{"formula": "monoclinic TiPtS4", "sg": "P2/m, monoclinic", "xc": "r2SCAN+rVV10 shifted to the HSE06 gap", "zero-frequency electronic refractive index": 3.68, "high-frequency dielectric constant": 13.6, "refractive index n (λ = 589 nm)": 3.31, "long-wavelength Δn": 0.882, "optical birefringence at 589 nm": 1.247, "direct optical absorption onset E_onset at 1 μm⁻¹ [eV]": 1.35}
{"formula": "monoclinic ScCu2YTe4", "sg": "P2/m, monoclinic", "xc": "r2SCAN+rVV10 shifted to the HSE06 gap", "zero-frequency electronic refractive index": 3.30, "high-frequency dielectric constant": 10.9, "refractive index n (λ = 589 nm)": 4.15, "long-wavelength Δn": 0.126, "optical birefringence at 589 nm": 0.849, "direct optical absorption onset E_onset at 1 μm⁻¹ [eV]": 1.57}
{"formula": "CoSbTe", "sg": "P213", "xc": "r2SCAN shifted to the HSE06 gap", "zero-frequency electronic refractive index": 4.82, "high-frequency dielectric constant": 23.2, "refractive index n (λ = 589 nm)": 5.83, "direct optical absorption onset E_onset at 1 μm⁻¹ [eV]": 0.92, "calculated optical absorption onset relative to Eg [eV]": 0.07, "direct optical absorption onset E_onset at 10 μm⁻¹ [eV]": 1.49}
{"formula": "triclinic C18H24F12N8NiP2", "sg": "P-1, triclinic", "xc": "r2SCAN+rVV10 shifted to the HSE06 gap", "zero-frequency electronic refractive index": 1.62, "high-frequency dielectric constant": 2.64, "refractive index n (λ = 589 nm)": 1.65, "long-wavelength Δn": 0.162, "optical birefringence at 589 nm": 0.176, "Abbe number": 33}
{"formula": "Mg3MnSe4", "sg": "P2/c", "xc": "r2SCAN shifted to the HSE06 gap", "zero-frequency electronic refractive index": 2.51, "high-frequency dielectric constant": 6.28, "refractive index n (λ = 589 nm)": 2.65, "long-wavelength Δn": 0.003, "optical birefringence at 589 nm": 0.005, "direct optical absorption onset E_onset at 1 μm⁻¹ [eV]": 3.07}
{"formula": "monoclinic CrP2O6", "sg": "C2/c, monoclinic", "xc": "r2SCAN+U shifted to the HSE06 gap", "zero-frequency electronic refractive index": 1.60, "high-frequency dielectric constant": 2.56, "refractive index n (λ = 589 nm)": 1.61, "long-wavelength Δn": 0.032, "optical birefringence at 589 nm": 0.032, "Abbe number": 71}
{"formula": "orthorhombic GaPoBr", "sg": "Pnnm, orthorhombic", "xc": "r2SCAN shifted to the HSE06 gap + spin-orbit coupling", "zero-frequency electronic refractive index": 2.80, "high-frequency dielectric constant": 7.84, "refractive index n (λ = 589 nm)": 3.38, "long-wavelength Δn": 0.492, "optical birefringence at 589 nm": 1.030, "direct optical absorption onset E_onset at 1 μm⁻¹ [eV]": 1.49}
{"formula": "triclinic VBO4", "sg": "P-1, triclinic", "xc": "r2SCAN shifted to the HSE06 gap", "zero-frequency electronic refractive index": 2.01, "high-frequency dielectric constant": 4.04, "refractive index n (λ = 589 nm)": 2.08, "long-wavelength Δn": 0.042, "optical birefringence at 589 nm": 0.049, "Abbe number": 20}
{"formula": "orthorhombic C6H6ClN", "sg": "Pnma, orthorhombic", "xc": "r2SCAN+rVV10 shifted to the HSE06 gap", "zero-frequency electronic refractive index": 1.84, "high-frequency dielectric constant": 3.39, "refractive index n (λ = 589 nm)": 1.90, "long-wavelength Δn": 0.089, "optical birefringence at 589 nm": 0.099, "Abbe number": 19}
{"formula": "monoclinic DyPmRb2Se4", "sg": "P2/m, monoclinic", "xc": "r2SCAN+rVV10 shifted to the HSE06 gap", "zero-frequency electronic refractive index": 2.28, "high-frequency dielectric constant": 5.19, "refractive index n (λ = 589 nm)": 2.43, "long-wavelength Δn": 0.117, "optical birefringence at 589 nm": 0.165, "direct optical absorption onset E_onset at 1 μm⁻¹ [eV]": 3.28}
{"formula": "tetragonal TlRb4F5", "sg": "I4, tetragonal", "xc": "r2SCAN shifted to the HSE06 gap + spin-orbit coupling", "zero-frequency electronic refractive index": 1.57, "high-frequency dielectric constant": 2.46, "refractive index n (λ = 589 nm)": 1.59, "long-wavelength Δn": 0.005, "optical birefringence at 589 nm": 0.007, "Abbe number": 38}
{"formula": "triclinic MgMn5TiP6O24", "sg": "P1, triclinic", "xc": "r2SCAN+U shifted to the HSE06 gap", "zero-frequency electronic refractive index": 1.79, "high-frequency dielectric constant": 3.19, "refractive index n (λ = 589 nm)": 1.87, "long-wavelength Δn": 0.115, "optical birefringence at 589 nm": 0.200, "direct optical absorption onset E_onset at 1 μm⁻¹ [eV]": 2.58}
{"formula": "orthorhombic Mn4MgO8", "sg": "Imm2, orthorhombic", "xc": "r2SCAN+U shifted to the HSE06 gap", "zero-frequency electronic refractive index": 2.23, "high-frequency dielectric constant": 4.99, "refractive index n (λ = 589 nm)": 2.38, "long-wavelength Δn": 0.183, "optical birefringence at 589 nm": 0.190, "direct optical absorption onset E_onset at 1 μm⁻¹ [eV]": 2.51}
{"formula": "orthorhombic RuRb3H7", "sg": "Fmm2, orthorhombic", "xc": "r2SCAN shifted to the HSE06 gap", "zero-frequency electronic refractive index": 1.79, "high-frequency dielectric constant": 3.20, "refractive index n (λ = 589 nm)": 1.83, "long-wavelength Δn": 0.022, "optical birefringence at 589 nm": 0.031, "Abbe number": 28}
{"formula": "KLi4NbO5", "sg": "P-1", "xc": "r2SCAN shifted to the HSE06 gap", "zero-frequency electronic refractive index": 1.83, "high-frequency dielectric constant": 3.35, "refractive index n (λ = 589 nm)": 1.86, "long-wavelength Δn": 0.043, "optical birefringence at 589 nm": 0.050, "Abbe number": 37}
{"formula": "TiTeSe4", "sg": "P2/m", "xc": "r2SCAN+rVV10 shifted to the HSE06 gap", "zero-frequency electronic refractive index": 4.59, "high-frequency dielectric constant": 21.0, "refractive index n (λ = 589 nm)": 2.91, "long-wavelength Δn": 2.072, "optical birefringence at 589 nm": 1.378, "direct optical absorption onset E_onset at 1 μm⁻¹ [eV]": 0.78}
{"formula": "Na2YMnO4", "sg": "C2/c", "xc": "r2SCAN+U shifted to the HSE06 gap", "zero-frequency electronic refractive index": 1.88, "high-frequency dielectric constant": 3.54, "refractive index n (λ = 589 nm)": 1.93, "long-wavelength Δn": 0.176, "optical birefringence at 589 nm": 0.202, "Abbe number": 26}
{"formula": "triclinic C14H14Sn", "sg": "P-1, triclinic", "xc": "r2SCAN+rVV10 shifted to the HSE06 gap", "zero-frequency electronic refractive index": 1.91, "high-frequency dielectric constant": 3.64, "refractive index n (λ = 589 nm)": 1.99, "long-wavelength Δn": 0.417, "optical birefringence at 589 nm": 0.495, "Abbe number": 14}
{"formula": "orthorhombic SeBr3Cl", "sg": "Pmn21, orthorhombic", "xc": "r2SCAN+rVV10 shifted to the HSE06 gap", "zero-frequency electronic refractive index": 2.57, "high-frequency dielectric constant": 6.61, "refractive index n (λ = 589 nm)": 3.02, "long-wavelength Δn": 0.888, "optical birefringence at 589 nm": 1.459, "direct optical absorption onset E_onset at 1 μm⁻¹ [eV]": 2.71}
{"formula": "monoclinic BeEuRbF6", "sg": "P21/m, monoclinic", "xc": "r2SCAN shifted to the HSE06 gap", "zero-frequency electronic refractive index": 1.43, "high-frequency dielectric constant": 2.03, "refractive index n (λ = 589 nm)": 1.43, "long-wavelength Δn": 0.013, "optical birefringence at 589 nm": 0.014, "Abbe number": 130}
{"formula": "monoclinic In2MgF8", "sg": "C2/m, monoclinic", "xc": "r2SCAN shifted to the HSE06 gap", "zero-frequency electronic refractive index": 1.49, "high-frequency dielectric constant": 2.21, "refractive index n (λ = 589 nm)": 1.49, "long-wavelength Δn": 0.027, "optical birefringence at 589 nm": 0.028, "Abbe number": 81}
{"formula": "Na2Cd2IrO6", "sg": "C2/m", "xc": "r2SCAN shifted to the HSE06 gap", "zero-frequency electronic refractive index": 2.62, "high-frequency dielectric constant": 6.86, "refractive index n (λ = 589 nm)": 3.46, "long-wavelength Δn": 0.791, "optical birefringence at 589 nm": 1.524, "direct optical absorption onset E_onset at 1 μm⁻¹ [eV]": 1.62}
{"formula": "monoclinic C4H16Fe3N4Se4", "sg": "C2/c, monoclinic", "xc": "r2SCAN+rVV10 shifted to the HSE06 gap", "zero-frequency electronic refractive index": 2.20, "high-frequency dielectric constant": 4.84, "refractive index n (λ = 589 nm)": 2.47, "long-wavelength Δn": 0.202, "optical birefringence at 589 nm": 0.364, "direct optical absorption onset E_onset at 1 μm⁻¹ [eV]": 2.30}
{"formula": "trigonal Mn2SrTl3Cl9", "sg": "P-3m1, trigonal", "xc": "r2SCAN+U+rVV10 shifted to the HSE06 gap", "zero-frequency electronic refractive index": 1.87, "high-frequency dielectric constant": 3.49, "refractive index n (λ = 589 nm)": 1.91, "long-wavelength Δn": 0.001, "optical birefringence at 589 nm": 0.001, "Abbe number": 30}